DFT results

At the rev-vdW-DF2//r2SCAN+rVV10 level, the reaction MoCl5 → MoCl4* + Cl* at a full inhibitor layer of 3-hexyne (bound by hexyne + H* → C6H11*; 2.8 per nm²), less one molecule per cell, on wurtzite CoO(0001) with 5.7 bridging OH per nm² (a model of cobalt's native oxide) (1.40 nm² cell) (remark: not checked against measurements; a surface atom is drawn up, over an unknown barrier; this method nearly closes the oxide's gap) shows a reaction energy to the adsorbed products, relative to the separated reactants of -2.93 eV.